DFT results

MACE-MPA-0 (machine-learned potential) run on FeCoB2 (space group Amm2) finished: lowest optical phonon at the zone centre (negative if imaginary) = 221.1 cm⁻¹
MACE-MPA-0 (machine-learned potential) run on tetragonal FeCo4 (space group #139) finished: lowest optical phonon at the zone centre (negative if imaginary) = 116.5 cm⁻¹
PET-OMat-S (machine-learned potential) run on tetragonal ordered Ta0.5Nb0.5C (space group #123) finished: lowest optical phonon at the zone centre (negative if imaginary) = 165.9 cm⁻¹
MACE-MPA-0 (machine-learned potential) run on tetragonal Fe3Co2Ni (space group #123) finished: lowest optical phonon at the zone centre (negative if imaginary) = 134.5 cm⁻¹
GGA-PBEsol run on In3PSb2 (space group Imm2) finished: lowest optical phonon at the zone centre (negative if imaginary) = 39.85 cm⁻¹
PET-OMat-S (machine-learned potential) run on CoPtGeSi (space group P21) finished: lowest optical phonon at the zone centre (negative if imaginary) = 68.64 cm⁻¹
PET-OMat-S (machine-learned potential) run on orthorhombic VWGe2Si2 (space group #65) finished: lowest optical phonon at the zone centre (negative if imaginary) = 127.4 cm⁻¹
PET-OMat-S (machine-learned potential) run on orthorhombic Ag2NiSn (space group #31) finished: lowest optical phonon at the zone centre (negative if imaginary) = 56.88 cm⁻¹
GGA-PBE run on Zn2SeTe (space group P3m1) finished: lowest optical phonon at the zone centre (negative if imaginary) = 44.33 cm⁻¹
PET-OMAD-S (machine-learned potential) run on monoclinic Cu4Al3 (space group #12) finished: lowest optical phonon at the zone centre (negative if imaginary) = 99.67 cm⁻¹
PET-OMAD-S (machine-learned potential) run on orthorhombic ZrTa4C5 (space group #71) finished: lowest optical phonon at the zone centre (negative if imaginary) = 85.23 cm⁻¹
GGA-PBE run on AgCuCl2 (space group P3m1) finished: lowest optical phonon at the zone centre (negative if imaginary) = 28.12 cm⁻¹
PET-OMat-S (machine-learned potential) run on monoclinic Co3Al4 (space group #8) finished: lowest optical phonon at the zone centre (negative if imaginary) = 103.5 cm⁻¹
PET-OMAD-S (machine-learned potential) run on rhombohedral Na4TlCl4Br (space group #166) finished: lowest optical phonon at the zone centre (negative if imaginary) = 32.02 cm⁻¹
GGA-PBEsol run on HfZr2N3 (space group P-3m1) finished: lowest optical phonon at the zone centre (negative if imaginary) = 127.3 cm⁻¹
Stillinger-Weber (force field) run on Cd3Hg2SeTe4 (space group I-4m2) finished: lowest optical phonon at the zone centre (negative if imaginary) = 34.75 cm⁻¹
SevenNet-l3i5 (machine-learned potential) run on orthorhombic Pt2Pd4GeSi2 (space group #38) finished: lowest optical phonon at the zone centre (negative if imaginary) = 47.56 cm⁻¹
PET-OMat-S (machine-learned potential) run on orthorhombic ordered NbAs0.5P0.5 (space group #44) finished: lowest optical phonon at the zone centre (negative if imaginary) = 154.3 cm⁻¹
GGA-PBEsol run on orthorhombic IrCu2Al3 (space group #65) finished: lowest optical phonon at the zone centre (negative if imaginary) = 44.34 cm⁻¹
PET-OMat-S (machine-learned potential) run on monoclinic AgCu2Al3 (space group #5) finished: lowest optical phonon at the zone centre (negative if imaginary) = 78.38 cm⁻¹
AM05 run on tetragonal YSc2N3 (space group #139) finished: lowest optical phonon at the zone centre (negative if imaginary) = 63.90 cm⁻¹
r²SCAN run on trigonal Al4N3P (space group #156) finished: lowest optical phonon at the zone centre (negative if imaginary) = 111.5 cm⁻¹
PET-OMat-S (machine-learned potential) run on rhombohedral TiTaSi2 (space group #166) finished: lowest optical phonon at the zone centre (negative if imaginary) = 155.9 cm⁻¹
PET-OMat-S (machine-learned potential) run on AuNiSn (space group I4/mmm) finished: lowest optical phonon at the zone centre (negative if imaginary) = 55.90 cm⁻¹
MACE-MPA-0 (machine-learned potential) run on monoclinic Nb2Cr2CN (space group #11) finished: lowest optical phonon at the zone centre (negative if imaginary) = 132.7 cm⁻¹
PET-OMat-S (machine-learned potential) run on orthorhombic AuCuSn2 (space group #44) finished: lowest optical phonon at the zone centre (negative if imaginary) = 39.72 cm⁻¹
PET-OMat-S (machine-learned potential) run on RuNiGeSi (space group P21) finished: lowest optical phonon at the zone centre (negative if imaginary) = 114.3 cm⁻¹
PET-OMat-S+D3(BJ) (machine-learned potential) run on monoclinic SnPtS4 (space group #12) finished: lowest optical phonon at the zone centre (negative if imaginary) = 96.36 cm⁻¹
Stillinger-Weber (force field) run on rhombohedral Hg5SSe2Te2 (space group #160) finished: lowest optical phonon at the zone centre (negative if imaginary) = 23.59 cm⁻¹
SevenNet-l3i5 (machine-learned potential) run on monoclinic ScGaO3 (space group #12) finished: lowest optical phonon at the zone centre (negative if imaginary) = 90.94 cm⁻¹
GGA-PBE run on tetragonal ordered InP0.8As0.2 (space group #119) finished: lowest optical phonon at the zone centre (negative if imaginary) = 46.12 cm⁻¹
SevenNet-0 (machine-learned potential) run on CoAgSi4 (space group R-3m) (remark: doubtful: it relaxed to a cell whose proportions differ from the given one's by over 8%) finished: lowest optical phonon at the zone centre (negative if imaginary) = 41.81 cm⁻¹